Simulation summary

When a (001) slab of monoclinic CoNiSi2 (P2_1) (8.9 Å film) is calculated with DFT (PBEsol), the surface energy is 1.55 J/m2.

When a (110) slab of chalcopyrite silver indium selenide (10.9 Å film) is calculated with DFT (PBE), the surface energy is 0.27 J/m2.

When the (110) surface of Fe2PtPd (Pmmm) (6.5 Å film) is calculated with vdW-DF, the density of states within about 0.2 eV of the Fermi level is 0.836 states/eV per atom, the spin polarisation near the Fermi level is -70.25 % and the largest spin moment on one atom is 3.087 μB.

When the (11-20) surface of CdZnTe2 (P3m1) (4.4 Å film) is calculated with DFT (PBEsol), the electron affinity is 3.15 eV.

We ran DFT (PBEsol) on a (110) slab of cubic VCo2Sn (Fm-3m) (8.4 Å film) and found that its calculated band gap is 0.00 eV.

When B2 ScCd is calculated with DFT (PBE), the density of states within about 0.2 eV of the Fermi level is 1.056 states/eV per atom and the mean Fermi velocity is 3.349 10⁵ m/s.

When orthorhombic TiRuGe2O8 (Imm2) is calculated with SevenNet-0 (machine-learned potential), the volume is 10.3 Å³/atom.

We ran HSE06@PBE on a (111) slab of antifluorite lithium selenide (Fm-3m) (17.4 Å film) and found that its calculated band gap is 3.99 eV.

When orthorhombic W2SnMoS8 (Pmm2) is calculated with DFT (LDA), the density of states within about 0.4 eV of the Fermi level is 0.220 states/eV per atom.

We ran DFT (r2SCAN) on wurtzite gallium antimonide and found that its volume is 28.8 Å³/atom.

When a (001) slab of tetragonal TiNbN2 (I4_1/amd) (4.3 Å film) is calculated with optB88-vdW (remark: doubtful: it includes the strain energy of another functional's geometry), the surface energy is 1.61 J/m2.

We ran DFT (PBE) on a neutral hydrogen interstitial defect (H_{i}) in rhombohedral yttrium oxide (R-3c) (30-atom cell, Y-rich) (remark: doubtful: it includes the strain energy of another functional's geometry) and found that its formation energy is 2.37 eV.

When MnP-type platinum silicide is calculated with DFT (PBEsol), the density of states within about 0.4 eV of the Fermi level is 0.237 states/eV per atom.

When a neutral O interstitial in In4NPAs2 (P1) (32-atom cell, from the pure elements) is calculated with PBE+D3 (remark: doubtful: it includes the strain energy of another functional's geometry), the formation energy is -1.61 eV.

When a (100) slab of tetragonal In3P2As (I-4m2) (6.4 Å film) is calculated with HSE03, the electron affinity is 4.34 eV.

When a neutral Li interstitial in Ba2OI2 (Ibam) (30-atom cell, from the pure elements) is calculated with r2SCAN+D4 (remark: doubtful: it includes the strain energy of another functional's geometry), the formation energy is 1.56 eV.

When tetragonal Sr2ZrTiO6 (I4/m) is calculated with rigid-ion Morse (force field), the volume is 13.1 Å³/atom.

When a 2D slab of Ga2TeS is calculated with DFT (r2SCAN), the lattice constant a is 3.851 Å, the mean distance to the nearest neighbour is 2.470 Å, the height between the outermost atoms is 4.746 Å and the mean distance from Te to its 3 nearest neighbours is 2.607 Å.

We ran DFT (PBEsol) on a neutral germanium vacancy (V_{Ge}) (site 1 of 2) in R8 germanium (R-3) (32-atom cell) and found that its density of states within about 0.4 eV of the Fermi level is 0.243 states/eV per atom.

When a (100) slab of orthorhombic GaAlAs2 (Pmn2_1) (4.0 Å film) is calculated with HSE06@PBE, the calculated smallest direct gap is 2.508 eV.

When brannerite-type cadmium metavanadate is calculated with DFT (PBEsol), the mean distance from V to its 4 nearest neighbours is 1.770 Å.

We ran r2SCAN+D3(BJ) on tetragonal Hf3WO8 (P-4m2) and found that its volume is 10.7 Å³/atom.

When the (110) surface of CaHF (F-43m) (9.5 Å film) is calculated with DFT (PBEsol), the surface energy is 0.61 J/m2.

When an antimony-on-selenium substitution (Sb_{Se}) (next to 3 W) in hexagonal TaWSe4 (P-6m2) (1 in 16) is calculated with PBE+D3(BJ), the lattice constant a is 3.364 Å, the lattice constant c is 12.64 Å, the mean distance from the doped site to its 3 nearest neighbours is 2.758 Å and the change in volume per atom is 0.214 %.

When a (11-20) slab of trigonal HgZnBiBr (P3m1) (9.4 Å film) is calculated with PBE+D3(BJ), the electron affinity is 4.16 eV.

When a (001) slab of monoclinic CoPt (C2/m) (8.8 Å film) is calculated with DFT (PBEsol), the density of states within about 0.2 eV of the Fermi level is 1.240 states/eV per atom, the spin polarisation near the Fermi level is -69.77 % and the largest spin moment on one atom is 1.953 μB.

We ran DFT (PBE) on ZrTa4C5 (Immm) and found that its density of states within about 0.2 eV of the Fermi level is 0.279 states/eV per atom.

We ran DFT (LDA) on the (0001) surface of TiW2 (P-3m1) (13.7 Å film) and found that its density of states within about 0.2 eV of the Fermi level is 0.967 states/eV per atom.

When Mg4CdO5 (Immm) is calculated with DFT (PBE), the bulk modulus is 145 GPa.

We ran TPSS on a neutral H interstitial in rhombohedral Sb (R-3m) (32-atom cell) and found that its density of states within about 0.4 eV of the Fermi level is 0.264 states/eV per atom.

When the (11-20) surface of ScCrC2 (P63/mmc) (6.5 Å film) is calculated with MACE-MPA-0 (machine-learned potential), the surface energy is 2.37 J/m2.

When a (110) slab of tetragonal Fe2CoPd (P4/mmm) (7.8 Å film) is calculated with DFT (PBE), the surface energy is 1.99 J/m2.